Calculated properties

Task: estimate the G0W0@r²SCAN result for monoclinic PdPtSe$_{2}$ [P2$_{1}$/c] (start: r²SCAN).
Answer: lowest direct QP gap from one-shot GW starting from r2SCAN 0.92 eV and r2SCAN-based G0W0 direct–fundamental gap difference 0.10 eV

Q: What does DD-RSH-CAM give for monoclinic Cs$_{8}$Pb$_{7}$SnO$_{12}$ [Pm]?
A: The calculated band gap energy E$_{g}$ from DD-RSH-CAM is 4.27 eV.

Q: What does r²SCAN+rVV10 give for Ba3Pb2O3 [P4/nmm]?
A: The compression modulus is 64 GPa.

Task: estimate the PBEsol result for orthorhombic LiCa$_{2}$Ge$_{3}$ [Fmmm].
Answer: net spin moment 0.00 μB per atom

Task: estimate the r2SCAN result for triclinic Zn$_{8}$Be$_{4}$Sn$_{5}$Si$_{7}$N$_{24}$ [P1].
Answer: density 5.40 g/cm³, ΔE vs. competing phases 47 meV atom⁻¹ and cohesive energy (E$_{coh}$) 4.66 eV/atom

Q: What does PBE0 give for Ba4O(O2)3 [P4mm]?
A: The calculated band gap is 4.41 eV.

Q: What does PBEsol give for rhombohedral Li$_{2}$MgNi$_{2}$ [R$\bar{3}$m]?
A: The compression modulus is 64 GPa.

Q: What does r2SCAN give for MgNbO3 [P-3c1]?
A: The formation enthalpy is -2.87 eV/atom.

Task: estimate the r2SCAN result for the (110) surface of Zr6Zn7Al13 [Cmmm].
Answer: surface formation energy 1.70 J m⁻²

Task: estimate the r²SCAN+rVV10 result for monoclinic Ca$_{3}$GeSe$_{2}$S$_{2}$ [P2$_{1}$].
Answer: net spin moment 0.00 μB per atom

Task: estimate the HSE06 result for orthorhombic SiC [Pbca].
Answer: calculated smallest direct gap 3.28 eV, density 3.20 g/cm³ and ΔE vs. competing phases 40 meV atom⁻¹
In the lab, SiC (3C, F-43m) shows a smallest direct gap of 6.0 eV (298 K). In the lab, SiC (6H, P63mc) shows a density of 3.21 g/cm³.

Q: What does r²SCAN+rVV10 give for monoclinic InAlOTe$_{2}$ [Cm]?
A: The calculated band gap is 2.27 eV.

Task: estimate the derived from HSE06, and from the study of a defect (r²SCAN, against HSE06's band edges, with one trapped carrier's self-interaction removed) result for a substitutional magnesium impurity at the scandium site in orthorhombic SrSc$_{2}$O$_{4}$ [Cmcm].
Answer: distance from the dopant's acceptor transition level to the nearer of the VBM and CBM 1.26 eV

Q: What does r2SCAN give for the (332) face of tetragonal Hf$_{2}$Ni [I4/mcm] (no spin)?
A: The work function Φ is 3.98 eV.

Q: What does r²SCAN+rVV10, against HSE06's band edges give for P on S's site in CsSmS2 [P63/mmc] (remark: 4f levels left out)?
A: The min(E$_{T}$ − E$_{V}$, E$_{C}$ − E$_{T}$) for the deepest defect level is 1.40 eV, the E$_{C}$ − E$_{D}$ is 2.13 eV and the E$_{A}$ − E$_{V}$ of the dopant is 1.40 eV.

Task: estimate the r2SCAN result for monoclinic KBa$_{5}$BiZn$_{3}$Ge$_{5}$O$_{21}$ [P2$_{1}$].
Answer: V/N 16.6 Å3/atom